Q: What does HISS give for a Si dangling bond (backed by two Si and one Ge, a model of the Pb1 centre) near the interface of Si0.5Ge0.5(001)/SiO2 interface with Si0.5Ge0.5 pseudomorphically strained to Si (1.0 Å into the Si0.5Ge0.5 from interface 1, total charge -1, reaction: Si-H + H in a bond of the channel → bare Si + H2) (remark: one path at one site in one model; the bonds that change differ from those named; the same calculation in HSE06 missed its lab check)?
A: The ETS − EIS is 1.45 eV.

Task: estimate the RPBE result for an N dangling bond back-bonded to two Si atoms near the nitrided SiO2/Si0.75Ge0.25(110) interface, with the Si0.75Ge0.25 strained to Si (0.3 Å into the amorphous SiO2 from interface 2, total charge 0, reaction: N-H + H′2 → N-H′ + HH′) (remark: one path at one site in one model; the same calculation in HSE06 missed its lab check).
Answer: ETS − EIS 3.20 eV, ETS − EFS 3.19 eV and reaction energy, ΔE 0.00 eV

Task: estimate the hybrid DFT (HSE06) result for a Ge dangling bond (backed by three Ge) near the interface of GeO2 on Ge(001) (1.5 Å into the Ge from interface 2, total charge 0, reaction: Ge-H → H in one of that atom's back bonds) (remark: one path at one site in one model; not checked against measurements).
Answer: ETS − EIS 1.48 eV, ETS − EFS 0.33 eV and reaction energy, ΔE 1.15 eV

Q: What does HISS give for Ge_2O≡Ge dangling bond near the Ge(001)/Al2O3 interface (0.9 Å into the Ge from interface 1, the upper (001) face of Ge against Al2O3, total charge 0, reaction: Ge-H → bare Ge + H in a nearby bond) (remark: one path at one site in one model; the bonds that change differ from those named; not checked against measurements)?
A: The ETS − EIS is 2.32 eV, the ETS − EFS is 1.72 eV and the reaction energy, ΔE is 0.61 eV.

Q: What does DFT (r2SCAN) give for a defect-free O site near the interface of SiO2 on the Si(110) substrate (0.6 Å into the amorphous SiO2 from interface 2, total charge +1, reaction: H in a bond of the channel → H on the interface's O) (remark: one path at one site in one model; may include a change elsewhere in the stack; not checked against measurements)?
A: The ETS − EIS is 1.36 eV, the ETS − EFS is 1.14 eV and the reaction energy, ΔE is 0.21 eV.

Task: estimate the hybrid DFT (HSE06) result for a regular Si–O bond near the SiO2/GaN interface on the polar faces (1.4 Å into the amorphous SiO2 from interface 2, the N face, (000-1), of GaN against SiO2, total charge 0, reaction: Si-O + H2 → Si-H + H-O) (remark: one path at one site in one model; the bonds that change differ from those named; may include a change elsewhere in the stack; not checked against measurements).
Answer: ETS − EIS 3.02 eV, ETS − EFS 1.44 eV and reaction energy, ΔE 1.57 eV

Task: estimate the r²SCAN+rVV10 result for a Ga dangling bond (backed by three N) near the interface of SiO2 on the polar faces of Al0.25Ga0.75N (0.6 Å into the Al0.25Ga0.75N from interface 1, the metal face, (0001), of Al0.25Ga0.75N against SiO2, total charge 0, reaction: among the atoms of Ga-H + H2O, a step that breaks Ga-H and O-H and forms Ga-O and H-H) (remark: one path at one site in one model; a more direct path may be much lower; not checked against measurements).
Answer: ETS − EIS 1.03 eV and ETS − EFS 0.06 eV

Q: What does r²SCAN+rVV10 give for a regular near-interface C-C bond in SiO2/polar-face 4H-SiC (model 4) (1.1 Å into the 4H-SiC from interface 1, the Si face, (0001), of 4H-SiC against SiO2, total charge 0, reaction: C-C + H2O → C-OH + H-C) (remark: one path at one site in one model; not checked against measurements)?
A: The ETS − EIS is 3.18 eV, the ETS − EFS is 1.93 eV and the reaction energy, ΔE is 1.25 eV.

Task: estimate the DFT (r2SCAN) result for an O vacancy near the interface of orthorhombic HfO2(100) on amorphous SiO2 (5.0 Å into the amorphous SiO2 from interface 1, total charge 0, reaction: Si-Si + a free H atom → Si• + H-Si, or a bridge of H) (remark: one path at one site in one model; an end point may not be fully relaxed; may include a change elsewhere in the stack; the start is hardly a minimum; not checked against measurements).
Answer: ETS − EIS 0.00 eV and reaction energy, ΔE -1.44 eV

Q: What does HISS give for an O vacancy near the interface of amorphous La2O3 on amorphous HfO2 (1.2 Å into the amorphous La2O3 from interface 1, total charge +1, reaction: H in the O vacancy → the vacancy + H on a nearby anion) (remark: one path at one site in one model; an end point may not be fully relaxed; may include a change elsewhere in the stack; the path dips below its start; not checked against measurements)?
A: The ETS − EIS is 2.75 eV and the reaction energy, ΔE is 2.28 eV.

Task: estimate the HISS result for a Si dangling bond (backed by three N) near the interface of Si3N4 on the polar faces of Al0.25Ga0.75N (1.0 Å into the amorphous Si3N4 from interface 2, the N face, (000-1), of Al0.25Ga0.75N against Si3N4, total charge 0, reaction: Si-H + HCl → Si-Cl + H2) (remark: one path at one site in one model; not checked against measurements).
Answer: ETS − EIS 0.76 eV, ETS − EFS 0.86 eV and reaction energy, ΔE -0.10 eV

Task: estimate the r²SCAN+rVV10 result for a regular Hf-O bond near the interface of HfO2 on Si(001) (1.7 Å into the amorphous HfO2 from interface 1, the upper (001) face of Si against HfO2, total charge 0, reaction: among the atoms of Hf-O + H2O, a step that breaks Si-O, Hf-O and O-H and forms Si-O, Si-O and O-H) (remark: one path at one site in one model; a more direct path may be much lower; more than one step, with one saddle converged; not checked against measurements).
Answer: ETS − EIS 1.51 eV and ETS − EFS 0.09 eV